With PET-OMat-S (machine-learned potential), we obtain for Nb16CuPt (space group Cmmm) (+2.4% biaxial strain in the (010) plane) a mean atomic volume of 18.1 Å³/atom.